Calculated properties

Compound & System & Method & Remark & Result \\
\hline
Si (Fd-3m) with Se on 1.56% of the Si sites (7.7×10²⁰ cm⁻³) & periodic array of neutral dopants, at the undoped r2SCAN lattice & DFT-r2SCAN & - & mean linear strain ε_lin if the fixed-cell constraint were released 0.100 %; linear lattice strain per unit dopant concentration 1.30 Å³ \\
Sc-doped GaP (F-43m, 7.7×10²⁰ cm⁻³, 3.12% of Ga sites substituted) & periodic array of neutral dopants, at the undoped r2SCAN lattice & DFT-r2SCAN & not checked against measurements & mean linear strain ε_lin if the fixed-cell constraint were released 0.313 %; linear lattice strain per unit dopant concentration 4.05 Å³; computed bandgap variation arising from impurity-induced lattice strain alone 0.016 eV \\
In2O3 in the Ia-3 structure with 2.08% substitution of O by S (9.5×10²⁰ cm⁻³) & periodic array of neutral dopants, at the undoped r2SCAN lattice & DFT-r2SCAN & not checked against measurements & mean linear strain ε_lin if the fixed-cell constraint were released 0.445 %; linear lattice strain per unit dopant concentration 4.66 Å³; computed bandgap variation arising from impurity-induced lattice strain alone -0.076 eV \\
InN:O (P6_3mc, N_O = 4.5×10²⁰ cm⁻³, substitutional on 1.39% of the N sublattice) & periodic array of neutral dopants, at the undoped r2SCAN lattice & DFT-r2SCAN & not checked against measurements & mean linear strain ε_lin if the fixed-cell constraint were released 0.052 %; lattice strain Δc/c₀ at zero stress 0.077 %; lattice strain perpendicular to the c axis upon cell relaxation 0.040 %; linear lattice strain per unit dopant concentration 1.17 Å³ \\
Mg-doped InSb (F-43m, 4.5×10²⁰ cm⁻³, 3.12% of In sites substituted) & periodic array of neutral dopants, at the undoped r2SCAN+rVV10 lattice & DFT-r2SCAN & not checked against measurements & mean linear strain ε_lin if the fixed-cell constraint were released -0.071 %; linear lattice strain per unit dopant concentration -1.56 Å³; computed bandgap variation arising from impurity-induced lattice strain alone 0.013 eV \\
AlAs (F-43m) with Zn on 1.56% of the Al sites (3.4×10²⁰ cm⁻³) & periodic array of neutral dopants, at the undoped r2SCAN lattice & DFT-r2SCAN & not checked against measurements & mean linear strain ε_lin if the fixed-cell constraint were released -0.004 %; linear lattice strain per unit dopant concentration -0.12 Å³; computed bandgap variation arising from impurity-induced lattice strain alone 0.000 eV \\
I-doped 2H-MoSe2 (P63/mmc, 6.25% of Se sites substituted, 2.0×10²¹ cm⁻³) & bulk layered crystal, periodic array of neutral dopants, at the undoped r2SCAN+rVV10 lattice & r2SCAN+rVV10 & not checked against measurements; rough, as the carriers share unlike valleys & mean linear strain ε_lin if the fixed-cell constraint were released 0.582 %; lattice strain Δc/c₀ at zero stress 1.047 %; lattice strain perpendicular to the c axis upon cell relaxation 0.350 %; linear lattice strain per unit dopant concentration 2.88 Å³; computed bandgap variation arising from impurity-induced lattice strain alone 0.046 eV \\
Y-doped GaAs (F-43m, 6.25% of Ga sites substituted, 1.4×10²¹ cm⁻³) & periodic array of neutral dopants, at the undoped r2SCAN lattice & DFT-r2SCAN & - & mean linear strain ε_lin if the fixed-cell constraint were released 0.999 %; linear lattice strain per unit dopant concentration 7.28 Å³ \\
α-Ga2O3 (R-3c) with Nb on 3.12% of the Ga sites (1.3×10²¹ cm⁻³) & periodic array of neutral dopants, at the undoped r2SCAN lattice & DFT-r2SCAN & not checked against measurements & mean linear strain ε_lin if the fixed-cell constraint were released 0.353 %; lattice strain Δc/c₀ at zero stress 0.347 %; lattice strain perpendicular to the c axis upon cell relaxation 0.356 %; linear lattice strain per unit dopant concentration 2.72 Å³; computed bandgap variation arising from impurity-induced lattice strain alone -0.119 eV \\
rutile GeO2 (P42/mnm) doped with F on 1.04% of the O sites (7.5×10²⁰ cm⁻³) & periodic array of neutral dopants, at the undoped r2SCAN lattice & DFT-r2SCAN & not checked against measurements & mean linear strain ε_lin if the fixed-cell constraint were released 0.226 %; lattice strain Δc/c₀ at zero stress 0.279 %; lattice strain perpendicular to the c axis upon cell relaxation 0.200 %; linear lattice strain per unit dopant concentration 3.03 Å³; computed bandgap variation arising from impurity-induced lattice strain alone -0.097 eV \\
2H-MoSe2 (space group P63/mmc) with Sb replacing 1% of the Se atoms (3.2×10²⁰ cm⁻³) & bulk layered crystal, periodic array of neutral dopants, at the undoped r2SCAN+rVV10 lattice & r2SCAN+rVV10 & not checked against measurements & mean linear strain ε_lin if the fixed-cell constraint were released 0.005 %; lattice strain Δc/c₀ at zero stress -0.269 %; lattice strain perpendicular to the c axis upon cell relaxation 0.142 %; linear lattice strain per unit dopant concentration 0.16 Å³; computed bandgap variation arising from impurity-induced lattice strain alone -0.016 eV \\
2H-MoTe2 (space group P63/mmc) with F replacing 1% of the Te atoms (2.6×10²⁰ cm⁻³) & bulk layered crystal, periodic array of neutral dopants, at the undoped r2SCAN+rVV10 lattice, site symmetry m & r2SCAN+rVV10 & not checked against measurements; another form is close in energy, and other methods may prefer it & mean linear strain ε_lin if the fixed-cell constraint were released -0.069 %; lattice strain Δc/c₀ at zero stress 0.054 %; lattice strain perpendicular to the c axis upon cell relaxation -0.131 %; linear lattice strain per unit dopant concentration -2.67 Å³; computed bandgap variation arising from impurity-induced lattice strain alone 0.006 eV \\
P-doped InSb (F-43m, 4.5×10²⁰ cm⁻³, 3.12% of Sb sites substituted) & periodic array of neutral dopants, at the undoped r2SCAN+rVV10 lattice & DFT-r2SCAN & not checked against measurements & mean linear strain ε_lin if the fixed-cell constraint were released -0.308 %; linear lattice strain per unit dopant concentration -6.84 Å³; computed bandgap variation arising from impurity-induced lattice strain alone 0.056 eV \\
In-doped ZnSe (F-43m, 6.25% of Zn sites substituted, 1.4×10²¹ cm⁻³) & periodic array of neutral dopants, at the undoped r2SCAN lattice & DFT-r2SCAN & not checked against measurements & mean linear strain ε_lin if the fixed-cell constraint were released 0.940 %; linear lattice strain per unit dopant concentration 6.84 Å³; computed bandgap variation arising from impurity-induced lattice strain alone -0.121 eV \\
ZnSe (F-43m) with N on 3.12% of the Se sites (6.9×10²⁰ cm⁻³) & periodic array of neutral dopants, at the undoped r2SCAN lattice & DFT-r2SCAN & not checked against measurements & mean linear strain ε_lin if the fixed-cell constraint were released -0.667 %; linear lattice strain per unit dopant concentration -9.70 Å³; computed bandgap variation arising from impurity-induced lattice strain alone 0.086 eV \\
Si_Mg-doped MgZnO2 (Pmc21) at 12.5% site fraction, 2.6×10²¹ Si/cm³ & ordered alloy, periodic array of neutral dopants, at the undoped r2SCAN lattice & DFT-r2SCAN & not checked against measurements & mean linear strain ε_lin if the fixed-cell constraint were released 0.445 %; lattice strain along a if the cell were freed -0.351 %; ε_b, dopant-induced strain along b with the cell relaxed 0.482 %; lattice strain Δc/c₀ at zero stress 1.204 %; linear lattice strain per unit dopant concentration 1.68 Å³; computed bandgap variation arising from impurity-induced lattice strain alone -0.067 eV \\